First-principles data

Task: estimate the r²SCAN result for ordered Mg₀.₅Hg₀.₅Se (space group P-4m2) (remark: without LO-TO splitting).
Answer: highest-frequency Γ mode without LO–TO splitting 281 cm⁻¹

Q: What does PET-MAD-S 1.6 (machine-learned potential) give for Mg7Sn (space group Fm-3m)?
A: The ΔEf is -0.05 eV per atom.